Within DFT (r2SCAN), CuAl4 (I4/mmm) is found to have a density of states within about 0.4 eV of the Fermi level of 0.320 states/eV per atom.
The V_Zn^0 defect (site 2 of 3) in monoclinic Zn3Mg3S4Se2 (Cm) (36-atom supercell) was studied in hybrid DFT (HSE06), where its mean outward shift of the defect site's first shell of neighbours equals -0.225 Å and its largest shift of a host atom equals 1.079 Å.
Within hybrid DFT (HSE06), the (0001) facet of trigonal SnAu2In2 (P-3m1) (d_slab = 12.8 Å) (remark: doubtful) is found to have a density of states within about 0.2 eV of the Fermi level of 0.350 states/eV per atom.
Hf15Te10Br2 (Cm) (middle pair) was studied in DFT-PBEsol, where its density of states within about 0.4 eV of the Fermi level equals 0.506 states/eV per atom.